{"formula": "Ra2LaPaO6", "sg": "P21/c, monoclinic", "xc": "r2SCAN", "ρ [g cm⁻³]": 8.24, "formation energy with respect to competing phases [meV per atom]": -81, "cohesive energy Ec [eV/atom]": 6.54}
{"formula": "Na5Al2OsO8", "sg": "C2/m, monoclinic", "xc": "r2SCAN", "ρ [g cm⁻³]": 4.90, "cohesive energy Ec [eV/atom]": 4.81}
{"formula": "Ca4PtSb2", "sg": "P4/mmm, tetragonal", "xc": "PBE", "formation energy per atom [eV/atom]": -0.90}
{"formula": "Li4CaMgO4", "sg": "P-3m1, trigonal", "xc": "HSE06", "calculated Eg [eV]": 6.08}